The S-Sn pair (S_As–Sn_Ga) in cubic gallium monoarsenide (charge 0, C3v symmetry, local vibrational mode: the only one, 2-fold degenerate) was studied in PBEsol at r2SCAN's lattice (remark: the structure may be metastable in r2SCAN), where its harmonic mode frequency ω (64-site supercell, Brillouin zone sampled at one point) equals 306 cm⁻¹.